| Formula | Case | Theory | Remark | Change in atomic-sphere s occupancy Δns (same atom, with the defect minus without) |
|---|---|---|---|---|
| amorphous In-Ga oxide (In:Ga = 1:5) | Ga atom (with a share of the trapped electrons; neighbours O at 1.91, 1.91 and 1.94 Å; nearest metal Ga at 2.49 Å; 2.48 Å from the defect) at an O vacancy holding one H (charge -1; as H on metal; the missing O was bonded to 3 Ga; nearest metals Ga at 1.6 Å, Ga at 1.8 Å, Ga at 2.5 Å, Ga at 3.4 Å and Ga at 3.6 Å) | r²SCAN | a learned potential made the glass; metals trap two of the electrons, and in HSE06 such forms are almost never as stable as charge +1 | 0.10 |
| amorphous ternary oxide containing gallium and zinc in a mole ratio of 1 to 5 | Ga atom (with a share of the trapped electrons; neighbours O at 1.87, 1.90 and 1.94 Å; nearest metal Ga at 2.51 Å; 1.76 Å from the defect) at an O vacancy (charge 0; the missing O was bonded to 2 Ga and 1 Zn; nearest metals Ga at 1.6 Å, Ga at 1.8 Å, Zn at 2.5 Å, Zn at 3.0 Å and Zn at 3.4 Å) | r²SCAN | a learned potential made the glass | 0.09 |
| In-Ga-Zn oxide (amorphous, 3:1:1 metal atomic ratio) | In atom (with a share of the trapped electrons; neighbours O at 2.12, 2.16, 2.18 and 2.44 Å; nearest metal Ga at 2.70 Å; 1.44 Å from the defect) at an O vacancy with one H 2.9 Å away (charge -1; as H on metal; the missing O was bonded to 2 In, 1 Ga and 1 Zn; the metals nearest to the vacant site are In at 1.4 Å, Ga at 1.7 Å, In at 2.5 Å, Zn at 2.5 Å and In at 3.6 Å) | r²SCAN | a learned potential made the glass; metals trap two of the electrons, and in HSE06 such forms are almost never as stable as charge +1 | 0.14 |
| amorphous ternary oxide containing indium and zinc in a mole ratio of 5 to 1 | In atom (with a share of the trapped electrons; neighbours O at 2.14, 2.18, 2.23, 2.32 and 2.45 Å; nearest metal In at 3.03 Å; 2.69 Å from the defect) at interstitial H (charge -1; as a hydroxyl; nearest metals In at 2.6 Å, In at 2.7 Å, In at 2.7 Å, In at 3.0 Å and In at 3.1 Å) | r²SCAN | a learned potential made the glass; it may ionize in a larger cell; metals trap two of the electrons, and in HSE06 such forms are almost never as stable as charge +1; includes a lasting rearrangement of the glass | 0.11 |
| In-Ga-Zn oxide (amorphous, 2:1:3 metal atomic ratio) | In atom (with a share of the trapped electrons; neighbours O at 2.11, 2.19, 2.26 and 2.57 Å; nearest metal Zn at 2.57 Å; 1.8 Å from the defect) at an O vacancy holding one H (charge -1; as H on metal; the missing O was bonded to 1 In and 2 Zn; nearest metals Zn at 1.2 Å, In at 1.8 Å, Zn at 2.0 Å, Zn at 3.2 Å and Zn at 3.3 Å) | r²SCAN | a learned potential made the glass; it may ionize in a larger cell; metals trap two of the electrons, and in HSE06 such forms are almost never as stable as charge +1 | 0.17 |
| amorphous InGaZnO4 (cooled at 3 K/ps) | Ga atom (with a share of the trapped electrons; neighbours O at 1.94, 1.98, 2.07 and 2.25 Å; nearest metal Zn at 2.53 Å; 1.91 Å from the defect) at an O vacancy holding one H (charge -1; as H on metal; the missing O was bonded to 1 In, 1 Ga and 2 Zn; nearest metals Zn at 1.3 Å, Ga at 1.9 Å, Zn at 1.9 Å, In at 2.6 Å and Ga at 3.2 Å) | r²SCAN | a learned potential made the glass; it may ionize in a larger cell; metals trap two of the electrons, and in HSE06 such forms are almost never as stable as charge +1 | 0.15 |
| amorphous In-Zn oxide (In:Zn = 1:1) | Zn atom (with a share of the trapped electrons; neighbours O at 1.86, 1.99 and 2.01 Å; nearest metal In at 2.66 Å; 5.62 Å from the defect) at interstitial H (charge -1; as a hydroxyl; nearest metals In at 2.5 Å, In at 2.7 Å, In at 2.8 Å, In at 2.8 Å and In at 3.1 Å) | r²SCAN | a learned potential made the glass; it may ionize in a larger cell; metals trap two of the electrons, and in HSE06 such forms are almost never as stable as charge +1 | 0.06 |
| In-Ga-Zn oxide (amorphous, 3:2:1 metal atomic ratio) | In atom (with a share of the trapped electrons; neighbours O at 2.12, 2.12, 2.17 and 2.45 Å; nearest metal In at 2.90 Å; 1.69 Å from the defect) at an O vacancy with one H 2.8 Å away (charge -1; as H on metal; the missing O was bonded to 4 In; the metals nearest to the vacant site are In at 1.7 Å, In at 2.0 Å, In at 2.2 Å, In at 2.4 Å and Ga at 3.4 Å) | r²SCAN | a learned potential made the glass; it may ionize in a larger cell; metals trap two of the electrons, and in HSE06 such forms are almost never as stable as charge +1 | 0.14 |
| In-Ga-Zn oxide (amorphous, 1:4:1 metal atomic ratio) | Ga atom (with a share of the trapped electrons; neighbours O at 1.91, 1.93 and 1.94 Å; nearest metal Ga at 2.52 Å; 1.52 Å from the defect) at an O vacancy (charge 0; the missing O was bonded to 2 Ga and 1 Zn; nearest metals Ga at 1.5 Å, Ga at 1.6 Å, Zn at 2.7 Å, Ga at 3.0 Å and Ga at 3.5 Å) | r²SCAN | a learned potential made the glass | 0.12 |
| amorphous ternary oxide containing indium and zinc in a mole ratio of 1 to 2 | Zn atom (with a share of the trapped electrons; neighbours O at 1.94, 2.03 and 2.03 Å; nearest metal Zn at 2.47 Å; 1.72 Å from the defect) at an O vacancy (charge 0; the missing O was bonded to 5 Zn; nearest metals Zn at 1.7 Å, Zn at 1.8 Å, Zn at 2.0 Å, Zn at 2.1 Å and Zn at 2.5 Å) | r²SCAN | a learned potential made the glass; it may ionize in a larger cell | 0.07 |
| amorphous ternary oxide containing indium and gallium in a mole ratio of 1 to 2 | Ga atom (with a share of the trapped electrons; neighbours O at 1.83, 1.92 and 1.98 Å; nearest metal Ga at 2.47 Å; 1.69 Å from the defect) at an O vacancy (charge 0; the missing O was bonded to 2 Ga; nearest metals Ga at 1.6 Å, Ga at 1.7 Å, Ga at 2.6 Å, In at 3.3 Å and In at 3.5 Å) | r²SCAN | a learned potential made the glass | 0.09 |
| amorphous In-Ga-Zn oxide (In:Ga:Zn = 5:1:3) | In atom (with a share of the trapped electrons; neighbours O at 2.12, 2.18, 2.30 and 2.52 Å; nearest metal Zn at 3.11 Å; 3.77 Å from the defect) at interstitial H (charge -1; as a hydroxyl; nearest metals Zn at 2.5 Å, Zn at 2.8 Å, In at 2.8 Å, In at 2.8 Å and Zn at 2.8 Å) | r²SCAN | a learned potential made the glass; it may ionize in a larger cell; metals trap two of the electrons, and in HSE06 such forms are almost never as stable as charge +1; includes a lasting rearrangement of the glass | 0.20 |
| amorphous In-Ga-Zn oxide (In:Ga:Zn = 4:2:3) | Ga atom (with a share of the trapped electrons; neighbours O at 1.89, 1.93 and 1.94 Å; nearest metal Zn at 2.68 Å; 1.66 Å from the defect) at an O vacancy holding one H (charge -1; as H on metal; the missing O was bonded to 1 In, 1 Ga and 2 Zn; nearest metals Ga at 1.7 Å, Zn at 1.9 Å, Zn at 1.9 Å, In at 2.6 Å and Ga at 3.2 Å) | r²SCAN | a learned potential made the glass; metals trap two of the electrons, and in HSE06 such forms are almost never as stable as charge +1 | 0.08 |
| amorphous In-Ga-Zn oxide (In:Ga:Zn = 10:1:1) | In atom (with a share of the trapped electrons; neighbours O at 2.15, 2.16, 2.26 and 2.28 Å; nearest metal In at 3.10 Å; 4.09 Å from the defect) at interstitial H (charge -1; as a hydroxyl; nearest metals In at 2.7 Å, In at 2.8 Å, Zn at 2.9 Å, In at 3.2 Å and In at 3.3 Å) | r²SCAN | a learned potential made the glass; it may ionize in a larger cell; metals trap two of the electrons, and in HSE06 such forms are almost never as stable as charge +1 | 0.10 |